AgPS [Pnma], bismuth replacing sulfur, on 1 of 8 sublattice sites / HSE06 / ΔE_sub 1.8 eV
Ba2CuPoO6 [Fm-3m], tellurium replacing polonium, on 1 of 4 sublattice sites / PBEsol / ΔE_sub -1.6 eV
Y2ScInN4 [C2/m], magnesium replacing indium, on 1 of 4 sublattice sites / r²SCAN / ΔE_sub -0.6 eV
tetragonal Cu3AsS4, tellurium replacing arsenic, on 1 of 5 sublattice sites / TM (remark: doubtful: it includes the strain energy of another functional's geometry) / ΔE_sub 1.1 eV
Ga3AlPAs3 [Pc], Hg substituting for Al, 1 in 4 / r2SCAN+SOC (remark: doubtful: it includes the strain energy of another functional's geometry) / ΔE_sub 1.6 eV
ReSTe [I-4m2], ruthenium replacing rhenium, on 1 of 8 sublattice sites / PET-OMat-S+D3(BJ) (machine-learned potential) / ΔE_sub 0.4 eV
Mo2GaC MAX phase [P63/mmc], Li substituting for Mo, 1 in 16 / r2SCAN+rVV10 / ΔE_sub -0.3 eV
Sc4BBi2 [I4/mmm], Sb substituting for Bi, 1 in 10 / HSE06 / ΔE_sub -0.5 eV